1. ThIr2 (space group Fd-3m), (100) surface: GGA-PBE work function 3.42 eV
2. GePtRh (212) (space group Pnma): r²SCAN work function 4.94 eV
3. PtZn (210) (space group Pm-3m): GGA-PBE work function 4.57 eV
4. B2BaRh2 (111) (space group Fddd): r²SCAN work function 2.06 eV
5. CsMgPt5Bi2 (space group P4/mmm), (001) surface: r²SCAN+rVV10 work function 1.76 eV
6. AlCuIr2 (110) (space group Fm-3m): r²SCAN work function 5.08 eV
7. BaCaSi2 (001) (space group Pmmn): GGA-PBE work function 1.88 eV
8. PbPd3 (211) (space group Pm-3m): r²SCAN work function 4.38 eV